Simulation summary

matlockite-type CaFCl
functional: r2SCAN
remark: without LO-TO splitting
maximum zone-center phonon frequency (no LO-TO splitting): 351 cm^-1